Computed values

- Pca2_1 ZrO2 (101) slab in vacuum (8 cation layers), polar c axis, coverage of 3 HCl per 37 Å² on each face: r²SCAN+rVV10 (remark: the same calculation in HSE06 missed its lab check; it may have no barrier to the lower form; sensitive to the arrangement of H; only metastable; the k-mesh can miss a band edge) ionisation energy I from bulk Ev at the surface with positive bound charge 8.62 eV, bulk-referenced IP on the negative side of the polarization 8.99 eV
- N2O adsorbed on a free monolayer of MoS2, with one top S in 16 missing, coverage 0.72 per nm², reacted: split into N2 (unbound) and O (on Mo), 1 N-O bond opened: r²SCAN+rVV10 (remark: not checked against measurements; other products may be lower) ΔE_ads, reactive, from the gas phase (exothermic < 0) -4.88 eV
- (110) facet of RhAl, Al/Rh-terminated, with adsorbed CH3O, simulation cell of 1.01 nm² in the surface plane: rev-vdW-DF2 (remark: the surface itself rearranges; at best metastable in rev-vdW-DF2; may be far too high, as forms that rebuild the surface were set aside) surface work function at 12.9 adsorbates/nm² 3.75 eV, mean atoms-in-molecules (Bader) net charge per adsorbate at 12.9 per square nanometre -0.82 e
- aqueous half-reaction [Sn(H2O)6]⁴⁺ + 2 e⁻ ⇌ [Sn(H2O)5]²⁺ + H2O: ωB97M-V/SMD//B3LYP-D4 with no outer waters and a literature proton hydration energy (remark: this method missed its lab check; the method's mean absolute error on like measurements is 0.49 V) standard-state reduction potential referenced to SHE 1.49 V
- an isolated pair of neutral He and Y atoms, lowest electronic state found, relative to the separate atoms: scalar-relativistic r²SCAN (remark: not checked against measurements) interatomic potential at 2.2 Å 0.367 eV, interatomic potential at 2.4 Å 0.263 eV, interatomic potential at 2.6 Å 0.196 eV, interatomic potential at 2.8 Å 0.147 eV, interatomic potential at 3 Å 0.108 eV, interatomic potential at 3.25 Å 0.071 eV
- second transition state in the aqueous cleavage of the Si-O bond of Si(OH)2-O in the ring Si(OH)2O(SiH2O)4 (a cluster model of SiO2) by OH⁻, 3 further explicit waters, etchant at 1 mol/L, associative path; at this point: Si-O breaks: B3LYP-D4/C-PCM Si–O distance to the leaving group 2.336 Å, magnitude of the imaginary vibrational frequency 204 1/cm
- CHC(ads) → C2(ads) + H(ads) on CoAl(110) with mixed Al/Co termination: harmonic transition-state theory on RPBE//rev-vdW-DF2 (remark: the program warned about an electronic state) log10 of the reverse rate constant in s⁻¹ at 300 °C, per site at unit coverages 4.4
- amorphous In-Ga-Zn oxide (In:Ga:Zn = 5:1:3), O atom (bonded to 4 In; 3.89 Å from the defect) at an O vacancy (charge 0; the missing O was bonded to 3 In and 1 Ga; nearest metals In at 2.0 Å, In at 2.1 Å, In at 2.3 Å, Ga at 2.6 Å and In at 3.5 Å): HSE06 on r²SCAN geometries (remark: such values missed their lab check; a learned potential made the glass; it may ionize in a larger cell) ¹⁷O NMR quadrupolar coupling parameter C_Q 2.47 MHz
- otherwise H-covered 4H-SiC(11-20), reaction PH3(g) → PH2* + H* (dissociative adsorption; PH2 goes to the Si atom and H to the C atom) at two bonded surface atoms (bare Si and bare C), 1.07 nm² cell: r²SCAN+rVV10 d_P-Si (new bond, final state) 2.28 Å, d_H-C (new bond, final state) 1.10 Å
- isolated Mo adatom on Cu(111) with 25% Si in the top layer: r²SCAN+rVV10 (remark: functionals disagree on its spin; the added element's arrangement is assumed) nearest-neighbor Cu distance at the saddle point of the minimum-barrier hop 2.61 Å, zTS − z_top(clean) for the lowest-barrier hop 2.15 Å, Bader charge at the saddle point for the most favorable hop 0.43 e, magnitude of the Hirshfeld atomic spin population N↑ − N↓ of the adatom at the easiest hop's saddle point 4.39 Bohr magnetons
- neutral aqueous hydrolysis of Ga(OH)2(H2O)–OGa(OH)2(H2O) (a cluster mimicking Ga2O3) at the Ga–O bond, microsolvated by 3 additional waters, hydrolysis in pure water: LC-ωPBE-D3(BJ)/SMD//B3LYP-D4 (remark: this method missed its lab check; the metal has fewer neighbors than in many solids, so may react far more easily than its film; the metal may hold too few waters; ωB97M-V's barriers on metals are below measured ones; forms with a further bridge, which can be much lower, were left out) Δ‡G at 25 °C (greatest increase from the reactants or any preceding local minimum) 35.3 kJ mol⁻¹, log10 of the per-bond transition state theory rate in s⁻¹ at 25 °C in pure H2O 6.6
- gas-phase reaction Al(hfac)Cl2 → Al(CF3C(O)CHCO)Cl2 + CF3, hfac: hexafluoroacetylacetonate: rev-vdW-DF2//PBE0-D3(BJ) (remark: not checked against measurements) enthalpy of reaction at 298 K 375.8 kJ mol⁻¹
- non-crystalline In-Zn oxide of metal composition In:Zn = 2:1, O atom (bonded to 2 In and 2 Zn at 1.94 to 2.27 Å), defect-free quenched configuration #1: LAK on r²SCAN geometries (remark: such values missed their lab check; a learned potential made the glass) ¹⁷O NMR quadrupolar coupling parameter C_Q -0.82 MHz
- amorphous Ga-Zn oxide (Ga:Zn = 1:1), O atom (bonded to 2 Ga and 1 Zn at 1.88 to 1.96 Å), defect-free, quenched sample 1: r²SCAN with semicore states (remark: such values missed their lab check; a learned potential made the glass) ¹⁷O NMR quadrupolar coupling parameter C_Q 4.24 MHz
- Si(111) surface with each topmost Si atom bonded to one H atom, etch step (*Si)GeH2F + HF(g) + H2O(g) → *SiH + GeH2F2(g) + H2O(g) (HF breaking the last Ge-Si back bond, with H2O as the proton's relay), periodic slab with a lateral area of 1.15 nm²: HSE06-D3(BJ)//r²SCAN+rVV10 with a CCSD(T) cluster correction (remark: not checked against measurements) E_coads (both molecules before reaction, negative when bound) -0.82 eV, overall reaction energy (isolated reactants to isolated products) -0.13 eV, ΔE (separated reactants → adsorbed products) -0.56 eV, total desorption energy of the two gaseous products 0.43 eV
- the gas-phase reaction HfCp2Me2 + HF → HfCpMe2F + CpH: transition-state theory on CCSD(T)//PBE0-D3(BJ) (remark: not checked against measurements; the barrier from the reactants' complex may be much higher) decadic logarithm of the rate per molecule (s⁻¹) at T = 200 °C with 100 Pa of the co-reactant -4.9, decadic logarithm of the rate per molecule (s⁻¹) at T = 300 °C with 100 Pa of the co-reactant -3.5, decadic logarithm of the rate per molecule (s⁻¹) at T = 400 °C with 100 Pa of the co-reactant -2.5
- hydroxylated (-111) surface of monoclinic HfO2 with 2.3 terminal and 2.3 bridging OH groups per nm², I atom (in HHfI2O; bonded to Hf, and to Hf of the surface; accepting an H bond from O) of the adsorbed product of the step O-HfI3* + H2O → O-HfI2(OH)* + HI (earlier: HfI4 binds at O-H and loses I as HI), θ = 0.76 nm⁻²: r²SCAN ΔSCF on r²SCAN+rVV10 geometries (remark: not checked against measurements; the product may have lower forms) EB(I 3d5/2) − EB(I 3d5/2, I bonded to Hf in HfI4 gas) -2.04 eV, I 3d5/2 initial-state shift vs. Hf-bound I in HfI4(g) -1.05 eV, I 3d5/2 core-level shift minus its initial-state part, relative to I bonded to Hf in gas-phase HfI4 -0.99 eV
- hydroxylated rutile-SnO2(110) carrying 4.7 terminal OH nm⁻² and 4.7 bridging OH nm⁻², reaction O-GaMe2* + H2O → O-GaMe(OH)* + CH4 (co-reactant's ligand exchange; following O-H* + GaMe3 → O-GaMe2* + CH4; the grafted Ga is bonded to one O and one OH of the surface), 1.29 nm² slab cell: RPBE//r²SCAN+rVV10 (remark: r2SCAN+rVV10 missed its lab check on barriers; sensitive to the slab's thickness) activation energy with respect to the adsorbed reactant 1.30 eV, ETS − E(separated reactants) 0.97 eV, reverse activation energy from an intermediate 2.22 eV
- layered hexagonal phase of Al0.75Sc0.25N with an indium cation fraction of 16.7%, constrained to stay flat, zero pressure, one Al28Sc12In8N48 SQS: DFT-PBEsol (remark: not checked against measurements) cell parameter a 3.470 Å, c-axis lattice parameter 4.391 Å
- gas-phase silylation reaction WOCl4 + SiH4 → WO(SiH3)Cl3 + HCl: transition-state theory with Eckart tunneling on ωB97M-V//ωB97X-D3(BJ) (ωB97X-V for some structures) (remark: not checked against measurements) log10(k∞/k_coll) at 100 °C -22.7, log10(k∞/k_coll) at 200 °C -18.6, log10(k∞/k_coll) at 300 °C -15.9, log10(k∞/k_coll) at 400 °C -14.0
- gas-phase reaction WOCl → WO + Cl: r²SCAN-D4//PBE0-D3(BJ) (remark: spin-orbit coupling is treated only roughly; a ground state's spin is unsure) enthalpy of reaction at 298 K 486.9 kJ mol⁻¹
- pseudomorphic Al overlayer on clean TiN(100): r²SCAN+rVV10 (remark: this method missed its lab check on wetting) incremental formation energy per atom of layer 1 vs. unstrained bulk metal (negative values indicate wetting) 0.20 eV, layer-resolved formation energy per atom, ML 2, relative to unstrained bulk metal 0.07 eV, layer-resolved formation energy per atom, ML 3, relative to unstrained bulk metal 0.20 eV, first-monolayer wetting energy per unit area relative to the bulk metal (negative = wetting) 0.36 J/m^2, Eb(1 ML) = (E_slab + N E_atom − EML/slab)/N 3.54 eV
- aqueous cleavage of the Ge-O bond of GeF3-OSiH3 (a cluster model of SiGe's oxide) by H2O2 (keeping its O-O bond), 3 additional explicit water molecules, 1 M etchant, associative mechanism: PBE0-D3(BJ)/SMD//B3LYP-D4 (remark: this method missed its lab check) activation free energy at 25 °C (largest rise from the reactants or any earlier minimum, on or off the pathway) 43.4 kJ mol⁻¹, base-10 logarithm of the per-bond Eyring rate in s⁻¹ at 25 °C and an etchant concentration of 1 mol L⁻¹ 5.2
- gas-phase DEA reaction ZrF(OH)3 + e⁻ → Zr(OH)3 + F⁻: CCSD(T)//ωB97X-D3(BJ) (remark: not checked against measurements) Eth (thermochemical, 0 K) 3.36 eV
- 6-atom tungsten nucleus on the clean TiC(100) surface, putative global minimum, unreacted with the surface: DFT-PBEsol (remark: the same calculation in r2SCAN+rVV10 missed its lab check; rests on an intact structure that is metastable against reacting with the surface) fragmentation energy into adsorbed clusters of 3 and 3 atoms 3.84 eV
- a free-standing (10-11) film of 3 cation layers cut from hexagonal (P-3m1) La2O3, indexed on a 3.9 × 3.9 × 6.1 Å cell, bare: r²SCAN+rVV10 (remark: not checked against measurements; the film left that phase as it relaxed, and what it became depends on the search) interlayer separation Δz between cation planes 1 and 2 (plane 1 on the higher-vacuum-level side) 3.018 Å, interlayer separation Δz between cation planes 2 and 3 (plane 1 on the higher-vacuum-level side) 3.372 Å
- reactant complex of the gas-phase reaction Hf(N(CH3)2)3Cp + SiH3OH → Hf(N(CH3)2)2(OSiH3)Cp + HN(CH3)2, singlet; second reactant: a molecular model of a lone silanol, in its smallest model; surface modeled: silica: PBE0-D3(BJ)//ωB97X-D3(BJ) (remark: not checked against measurements) H − H(separated reactants) at 298 K -51.7 kJ mol⁻¹
- gas-phase reaction Zr(NMe2)4(C2H4) → Zr(NMe2)4 + C2H4: ωB97M-V//PBE0-D3(BJ) (remark: not checked against measurements; a ligand is only loosely held) reaction enthalpy for bond cleavage at 298 K 12.9 kJ mol⁻¹, Gibbs free energy of reaction at 298 K and 1 bar -24 kJ mol⁻¹, Gibbs free energy of reaction at 500 K and 1 bar -52 kJ mol⁻¹, Gibbs free energy of reaction at 700 K and 1 bar -80 kJ mol⁻¹
- ZrN (zirconium(III) nitride) (Fm-3m), freestanding [100]-oriented nanowire, 0.78 nm in diameter,, modeled as a periodic Zr9N9 cell of 18 atoms: DFT-r2SCAN fraction of bulk bonds broken in the ideal cut (bond cutoff 2.75 Å) 22 %, proportion of under-coordinated atoms in the unrelaxed, as-cut geometry 89 %
- corundum (aluminum(III) oxide), gadolinium incorporated on the aluminum sublattice (GdAl), charge state 0, 1×10²⁰ defects per cm³: r²SCAN + T-matrix and Boltzmann transport (remark: this method missed its lab check) mean phonon-defect scattering rate τ⁻¹ at a frequency of 2 THz 5.4 ns⁻¹, mean phonon-defect scattering rate τ⁻¹ at a frequency of 3 THz 310 ns⁻¹, mean phonon-defect scattering rate τ⁻¹ at a frequency of 4 THz 410 ns⁻¹, mean phonon-defect scattering rate τ⁻¹ at a frequency of 6 THz 130 ns⁻¹, mean phonon-defect scattering rate τ⁻¹ at a frequency of 8 THz 150 ns⁻¹, mean phonon-defect scattering rate τ⁻¹ at a frequency of 12 THz 180 ns⁻¹
- cubic Sc2O3 (Ia-3), Y on Sc's site, on the 24d site with 6 O neighbours at a mean 2.12 Å: r²SCAN with HSE06 band edges stable dopant charge state q (the only one) 0.00 e
- adsorbed RuO(CH2CHCHCH2) on Ru(0001): rev-vdW-DF2 minimum Ru-Ru bond length between adsorbate and surface 2.35 Å, shortest interfacial C–Ru bond, adsorbate C to surface Ru 2.16 Å, shortest interfacial H–Ru bond, adsorbate H to surface Ru 2.01 Å, shortest interfacial O–Ru bond, adsorbate O to surface Ru 1.98 Å, d_max(C-C) within the adsorbate 1.47 Å, adsorbate Ru–C bond length 2.09 Å